[r2SCAN-D4//ωB97X-D3(BJ)] electron-impact cracking of HfCl3(NSi2H6) gas to HfCl3⁺ + NSi2H6 + 2e⁻ (remark: not checked against measurements): thermochemical onset at 0 K = 12.58 eV
[r2SCAN-D4//ωB97X-D3(BJ)] dissociative electron ionisation of isolated PH2(NCO) (products: PH2, NCO⁺, 2 e⁻) (remark: not checked against measurements): thermochemical onset at 0 K = 15.12 eV
[B2GP-PLYP-D3(BJ)//ωB97X-D3(BJ)] the gas-phase dissociative electron attachment e⁻ + MnI(CO)2 → MnI(CO)⁻ + CO (remark: not checked against measurements; spin-contaminated): thermochemical onset at 0 K = -0.44 eV
[PBE0-D3(BJ)//ωB97X-D3(BJ)] the gas-phase ion-pair formation e⁻ + SiI(NMe2) → Si(NMe2)⁺ + I⁻ + e⁻ (remark: not checked against measurements): thermochemical onset at 0 K = 6.61 eV